With HSE06 on r²SCAN geometries, we obtain for a Ga atom (bonded to 5 O; 3.53 Å from the defect) at an O vacancy holding one H (charge +1; as H on metal; the missing O was bonded to 1 In and 2 Ga; nearest metals Ga at 1.7 Å, In at 2.2 Å, Ga at 2.5 Å, Zn at 3.0 Å and Ga at 3.5 Å) in amorphous InGaZnO4 of low density (5.53 g/cm³) (remark: such values missed their lab check; a learned potential made the glass) a NQCC C_Q for Ga-71 of -25.6 MHz.
Calculations on EtCOOH adsorbed on fluorinated α-Al2O3(0001), with 15.3 bridging F per nm² (associative (non-dissociative) adsorption at 0.73 nm⁻²) with r²SCAN+rVV10 yield a net charge of the adsorbed species by Bader partitioning of 0.02 e and a vacuum level shift ΔE_vac due to adsorption of -0.09 eV.
Calculations on the reaction Ru(C6H6)(chd)(g) + 6 N2H4(g) → Ru(s) + 12 HCN(g) + 13 H2(g) (chd: 1,3-cyclohexadiene) with r²SCAN+rVV10//rev-vdW-DF2 (remark: this method missed its lab check, putting depositions too far uphill) yield a reaction energy from total electronic energies of 15.31 eV, a ΔG_rxn (200 °C, each gas at 1 bar) of -0.59 eV, a ΔG_rxn (300 °C, each gas at 1 bar) of -3.15 eV and a ΔG_rxn (400 °C, each gas at 1 bar) of -5.74 eV.
Calculations on a free pair of neutral selenium and zirconium atoms (lowest potential curve found, separated-atom asymptote set to zero) with scalar-relativistic Hartree-Fock (remark: not checked against measurements) yield an interaction energy ΔE_int at 0.7 Å of 656.9 eV, an interaction energy ΔE_int at 0.8 Å of 405.6 eV, an interaction energy ΔE_int at 0.9 Å of 263.2 eV, an interaction energy ΔE_int at 1 Å of 174.6 eV, an interaction energy ΔE_int at 1.1 Å of 116.4 eV and an interaction energy ΔE_int at 1.2 Å of 77.65 eV.
Calculations on a Ti vacancy in a stack of monoclinic HfO2(010) between TiN(001) electrodes (depth in electrode 4.2 Å (from interface 1), coordination 6 N, sheet density 9.4×10¹³ cm⁻²) with LAK (remark: one site in one model; not checked against measurements) yield a formation energy at the electrode's Fermi level (against hcp Ti) of 2.65 eV.
With CCSD(T)//ωB97X-D3(BJ), we obtain for the gas-phase dissociative ionization e⁻ + SnH2Me → SnHMe + H⁺ + 2 e⁻ (remark: not checked against measurements) a thermochemical threshold Eth(0 K) of 15.58 eV.
Calculations on the product complex of the gas-phase ligand exchange InCl3 + Al(CH3)3 → In(CH3)Cl2 + Al(CH3)2Cl (singlet) with r²SCAN-D4//ωB97X-D3(BJ) (remark: not checked against measurements) yield a ΔH_298 with respect to the isolated reactants of -199.7 kJ/mol.
With rev-vdW-DF2, we obtain for adsorbed SiH₄ + adsorbed Cl → adsorbed SiH₃ + adsorbed HCl on Si-terminated C54-TiSi₂(111) a stretched Si-H bond length in the TS geometry (bond breaking) of 1.95 Å, a length of the forming H-Cl bond in the transition state of 1.56 Å, a magnitude of the imaginary frequency at the transition state in the rigid-slab approximation of 778 1/cm, a net atomic Bader charges summed over the adsorbate in the transition state of -0.54 e and a zero-point energy correction to the forward activation energy of -0.11 eV.
Calculations on the first transition state in the aqueous cleavage of the Si-O bond of Si(OCH3)2(CH2OC(O)(C(CH3)(=CH2)))-OCH3 by OH⁻ (3 further explicit waters, etchant at 1 mol/L, associative path; at this point: Si-O forms) with B3LYP-D4/C-PCM yield a length of the Si–O bond to the leaving group of 1.652 Å, an absolute value of the imaginary frequency of 77 1/cm, a Si-O distance (forming bond) of 2.630 Å and a ∠(forming bond, bond to LG) of 79 degrees.
With r²SCAN + Landauer transport, we obtain for the asymmetric 44.4° grain boundary (1 -11 5)/(-1 -1 1) (Σ21) in CsCl-type RhAl (remark: this method missed its lab check on pure metals' clean boundaries; may not be converged) an AR of 3.55 fΩ m², a mean electron reflectance with the (1 1̄1 5) grain as the incident side of 61.3 %, a mean electron reflectance with the (1̄ 1̄ 1) grain as the incident side of 59.3 % and an area-normalised Landauer conductance, G/A of 0.1698 ×10¹⁵ S/m².
Calculations on the gas-phase dissociation AlH2(iPr)⁺ → AlH2⁺ + iPr with ωB97M-V//ωB97X-D3(BJ) (remark: not checked against measurements) yield a D(0 K) of 1.67 eV.
With DD-r²SCAN, we obtain for the Si self-interstitial in beta-silicon nitride (charge-state-specific ground-state geometry) (remark: not checked against measurements) a relaxation volume ΔV_rel of the +1 charge state, Fermi energy at the valence band edge of 4.4 Å³ and a relaxation volume (charge state +1, electron reservoir at the CBM) of 6.7 Å³.
Calculations on gaseous MoH2Cl3⁻ (triplet, anion of: trichlorodihydridomolybdenum) with ωB97X-D3(BJ) yield a ZPVE of 0.463 eV, a minimum harmonic frequency ω_min of 40 1/cm and a highest harmonic frequency ω_max of 2023 1/cm.
With r2SCAN meta-GGA, we obtain for an O atom (bonded to 4 In; 3.56 Å from the defect) at an O vacancy (charge +2; the missing O was bonded to 4 In; nearest metals In at 1.7 Å, In at 2.1 Å, In at 2.3 Å, In at 2.5 Å and Zn at 3.2 Å) in amorphous In-Ga-Zn oxide (In:Ga:Zn = 5:1:6) (remark: such values missed their lab check; a learned potential made the glass; includes a lasting rearrangement of the glass) an oxygen-17 quadrupolar coupling C_Q of 3.44 MHz and a quadrupolar asymmetry parameter ηQ of 0.60.
With PBEsol ΔSCF on r²SCAN+rVV10 geometries, we obtain for a Mo atom (bonded to 6 F, and to Ir of the surface) of intact adsorbed MoF6 on adsorbate-free Ir (111) facet (adsorption density 0.98 nm⁻²) (remark: its lab check passed, but had no case like this; partly dissociated, with a bond stretched by over 18%; its calibration, in a metal, may not carry over; less sure for a transition metal in a compound) a BE(Mo 3d5/2) relative to the Fermi edge with single-line experimental calibration of 230.63 eV.
Calculations on the gas-phase reaction N2H4 → NHNH + H2 with rev-vdW-DF2//PBE0-D3(BJ) (remark: not checked against measurements) yield a molar reaction enthalpy at 298 K of 98.2 kJ/mol.